First-principles data

Compound & Symmetry & Case & Functional & Result \\
\hline
BiSbOS2 & P4/nmm & (001)-plane biaxial strain: -3% & rVV10 & ΔE vs. the undeformed cell 23.17 meV atom⁻¹; average in-plane normal stress (+ tensile, − compressive) -5.902 GPa \\
B3PAsSb & P3m1 & -0.8% [0001] uniaxial strain & PBEsol & ΔE vs. the undeformed cell 0.922 meV atom⁻¹; longitudinal stress in uniaxial tension (+) or compression (−) -2.582 GPa \\